Computed values

[r2SCAN] Sm3AgSiS7 (P63): strongest infrared line = 494 cm-1, strongest infrared line's intensity = 1003 km/mol, total infrared intensity = 5277 km/mol, highest polar longitudinal frequency = 569 cm-1
[r2SCAN] hexagonal YCuSi (P63/mmc, #194): electron phonon coupling lambda = 0.32, three lowest branches share of lambda = 26 %, superconducting temperature = 0.00 K, superconducting temperature anisotropic = 0.00 K, Sommerfeld coefficient with phonon enhancement = 4.3 mJ/(K² mol of formula units), states of both spins at Fermi level = 0.46 per eV per atom
[HSE06 with spin–orbit coupling] orthorhombic BeSnAsP (I212121, #24), n-type carriers: Seebeck coefficient at 300 K (doping 1e+18 per cm³) = -455 μV/K, Seebeck coefficient at 300 K (doping 1e+19 per cm³) = -261 μV/K, Seebeck coefficient at 300 K (doping 1e+20 per cm³) = -99 μV/K, Seebeck coefficient at 300 K (doping 1e+21 per cm³) = -43 μV/K
[r2SCAN] eta-AuSn4 (Ccce, #68): mean phonon frequency (Au) = 70 cm-1, mean phonon frequency (Sn) = 86 cm-1
[PBEsol] tetragonal Co4Ga (I4/m, #87): resistivity at 300 K (a) = 7.5 μΩ cm, resistivity at 300 K (c) = 7.7 μΩ cm
[r2SCAN+U] orthorhombic AgNi2CoF8 (Cmmm, #65), at 300 kelvin: lattice thermal conductivity = 4.5 W/(m K), isotopically pure lattice thermal conductivity = 4.5 W/(m K), lattice thermal conductivity in 100 nm grains = 3.9 W/(m K), lattice thermal diffusivity = 1.5 mm²/s, isochoric heat capacity = 2.97 MJ/(m³ K), heat capacity weighted anharmonic linewidth percent of frequency = 3.7
[HSE06 with spin–orbit coupling] monoclinic magnesium tetrachloroaluminate (C2/c, #15), valence-band holes (remark: The holes are so heavy that they may hop rather than move in bands, which the calculation assumes): Seebeck coefficient at 300 K (doping 1e+18 per cm³) = 744 μV/K, Seebeck coefficient at 300 K (doping 1e+19 per cm³) = 546 μV/K, Seebeck coefficient at 300 K (doping 1e+20 per cm³) = 348 μV/K, Seebeck coefficient at 300 K (doping 1e+21 per cm³) = 152 μV/K
[r2SCAN] YCuOTe (P4/nmm): rms displacement at 298 K (Te, c) = 0.102 Å, rms displacement at 298 K (Te, perpendicular to c) = 0.106 Å